Computed values

At the revTPSS level, the (11$\bar{2}$0) surface plane of lithium metaantimonate (#167) (thickness t = 10.4 Å) shows a theoretical smallest direct gap of 1.499 eV. At the HSE06 level, the (110) surface plane of K2 Li2 Sn1 Te4 (#42) (thickness t = 17.3 Å) shows a theoretical smallest direct gap of 1.942 eV. According to LDA, a (001) film of calcium fluorotitanate (~8 Å thick, outermost F replaced by H) has a theoretical smallest direct gap of 2.328 eV. According to PBEsol, the (010) surface of Sc3Ga2N5 (Immm) (4.4 Å film) has a theoretical smallest direct gap of 1.174 eV.